ordered In0.5Al0.5P (space group P-4m2), substitutional O impurity at the P site by DD-RSH-CAM (remark: this method missed its lab check) => upper limit of the stable charge-state range 1 e, lowest stable charge state q -1 e
ordered AlSb0.5As0.5 (space group P-4m2), substitutional Be impurity at the Al site, an ordered alloy by HSE06 hybrid DFT (remark: not checked against measurements) => upper limit of the stable charge-state range 0.00 e, lowest stable charge state q -1 e
cubic Sc2O3 (space group Ia-3), Ca on Sc's site, on the 8a site with 6 O neighbours at a mean 2.12 Å by DD-RSH-CAM (remark: a further charge may be stable; this method missed its lab check) => upper limit of the stable charge-state range 2 e, lowest stable charge state q -1 e
ordered Ga0.875Al0.125As (space group F-43m), substitutional Cd impurity at the Al site, an ordered alloy by HSE06 hybrid DFT (remark: not checked against measurements) => upper limit of the stable charge-state range 0.00 e, lowest stable charge state q -1 e